DFT results

rev-vdW-DF2 gives bond scission in Si<sub>3</sub>H<sub>8</sub>* to give SiH<sub>3</sub>SiH<sub>2</sub>* and SiH<sub>3</sub>* on NiSi(010) with a mixed Ni–Si termination (axis convention b < a < c) (remark: not checked against measurements; an adsorbate has partly split; a pose with a barely broken bond is lower) a reaction energy E<sub>rxn</sub>, non-interacting separate adsorbates of -0.98 eV.